First-principles data

Y3MgZn [#63] by DFT (r2SCAN) → interstitial electron count per f.u. 0.16
Fe3IrPt2 [#123] by DFT (r2SCAN) → zz component of the Ir electric-field-gradient tensor in its principal axis system 3.86 ×10²¹ V/m², asymmetry parameter η of the Ir EFG tensor 0.00, magnitude of C_Q(Ir) 76.2 MHz, highest ν_NQR(Ir) 38.1 MHz, zz component of the Pt electric-field-gradient tensor in its principal axis system 5.19 ×10²¹ V/m², asymmetry parameter η of the Pt EFG tensor 0.00